Calculations on Ga3BP4 in P-4m2 with MS0 yield a volume of 17.9 Å³/atom.
With GGA-PBEsol, we obtain for hexagonal Mn₃Ge (under biaxial strain of +1.6% in the (0001) plane) a net moment of 1.12 μB/atom. In the lab, unstrained Mn3Ge (D0_22, I4/mmm) shows a saturation moment per atom of 0.23 μB (298 K, composition Mn3.4Ge).
With HSE06 hybrid DFT, we obtain for LaAlTa2O8 in P2/m a theoretical band gap of 3.95 eV.
With PET-OMAD-S (machine-learned potential), we obtain for CsScGeBr₆ in No. 149 (under +1.5% shear between [112̄0] and [0001]) an energy relative to the unstrained cell of 0.142 meV/atom and a shear stress of 0.078 GPa.
Calculations on CaBa₂Br₆ in No. 166 with HSE06 hybrid DFT yield a theoretical band gap of 5.22 eV.
Calculations on HgIn₄Sb₄S in No. 160 (uniaxially strained by +1% along [11̄00]) with HSE06 hybrid DFT yield a theoretical band gap of 0.15 eV.
Calculations on Si₂S₃Se in No. 1 with optB88-vdW yield a volume of 24.8 Å³/atom.
Calculations on rhombohedral trinickel carbide (ε_biax = +2% in the (101̄0) plane, all other strains zero) with PET-OMAD-S (machine-learned potential) yield a lowest optical phonon at the zone centre (negative if imaginary) of 133.2 cm⁻¹.
With BEEF-vdW, we obtain for CsAuZnTeSe in No. 12 a volume of 34.6 Å³/atom.
With r2SCAN+rVV10, we obtain for Cd3Hg3Se2S4 in Cm a volume of 26.4 Å³/atom.
Calculations on WMo2 in Cmme (on the lattice of NbMo2) with r2SCAN meta-GGA yield a theoretical band gap of 0.00 eV.
With r2SCAN meta-GGA, we obtain for 2H-YCuO2 in P63/mmc an energy of formation of -2.60 eV/atom.
Calculations on Pd2Zn3 in R-3m with HSE06 hybrid DFT yield a volume of 14.4 Å³/atom.
Calculations on PtAu₂Zn in No. 119 with GGA-PBEsol yield a volume of 15.6 Å³/atom.
With HSEsol, we obtain for Ga5Sb3N6As2 in P3m1 (remark: doubtful: this method may have relaxed the cell to another structure than the given one) a density of states within about 0.4 eV of the Fermi level of 0.203 states/eV per atom.
Calculations on Ca2IrPt3 in R-3m with GGA-PBEsol yield a density of states within about 0.2 eV of the Fermi level of 0.418 states/eV per atom, a shear modulus (Hill average) of 77.93 GPa, a Young's modulus (Hill average) of 201.4 GPa, an elastic constant C11 of 268.5 GPa, an elastic constant C12 of 105.3 GPa and an elastic constant C13 of 103.2 GPa.